Computed values

Formula, System, Functional, Remark, Smallest-magnitude principal value of the ⁶⁹Ga hyperfine tensor [MHz], Intermediate-magnitude principal value of the ⁶⁹Ga hyperfine tensor [MHz], Largest-magnitude principal value of the ⁶⁹Ga hyperfine tensor [MHz]
hexagonal gallium mononitride, "(Al_Ga–Mn_Ga) defect complex, charge 0, spin 2, about Cs symmetry, nucleus: Ga with 4 N at 1.94 to 1.98 Å, 3.16 Å from the atom with the most spin", DFT-HSE06, the isotropic part lacks core polarization, 10.3, 10.5, 12.3